Computed values

HSE06 run on AlBNP [C2/m], under an applied pressure of 15 GPa finished: theoretical smallest direct gap = 2.292 eV, hole mass (harmonic mean over directions) = 0.499 m_e